DFT results

gaseous LuO, name: lutetium monoxide by ωB97X-D3(BJ) → stockholder (Hirshfeld) charge on Lu 0.63 e, stockholder (Hirshfeld) charge on O -0.63 e, Hirshfeld ρ_s(Lu) 0.99, Hirshfeld ρ_s(O) 0.01